Calculated properties

Ir₄Co [#166]; r2SCAN; lowest Γ-point phonon frequency excluding acoustic modes (imaginary reported as negative) 69.71 cm^-1
Ca₄FeO₅(110) surface [#87], 10.4 Å film; HISS; magnetization M 0.4 μB/atom
Mg₄Pd₃Au [#166]; EAM (force field); mean atomic volume 18 Å³/atom
LaPd₂Ga(10-10) surface [#194], 3.8 Å film; PBEsol; D(E) averaged from about 0.2 eV below to about 0.2 eV above E_F 0.781 states/eV per atom
post-perovskite calcium iridate; vdW-DF-C09 (remark: doubtful: it includes the strain energy of another functional's geometry); formation enthalpy -2.1 eV atom⁻¹
β-silver gallium oxide(100) surface, 10.9 Å film; SCAN+rVV10 (remark: doubtful: it includes the strain energy of another functional's geometry); surface energy σ 1.1 J/m^2
Ti₃Pd₃Ge₂Si(10-10) surface [#189], 11.3 Å film; AM05; vacuum work function 3.4 eV
RbNa₂SbO₄ [#121]; r2SCAN+D3(BJ)-ATM; formation enthalpy -1.8 eV atom⁻¹